Within MACE-MPA-0 (machine-learned potential), YCoAl₅ [P4/mmm] (+2% uniaxial strain along [100]) (remark: without LO-TO splitting) is found to have a highest-frequency Γ mode without LO–TO splitting of 370 cm^-1. HgZn4S5 [I-4] (-0.8% biaxial strain in the (001) plane) was studied in r2SCAN (remark: without LO-TO splitting), where its highest-frequency Γ mode without LO–TO splitting equals 329 cm^-1.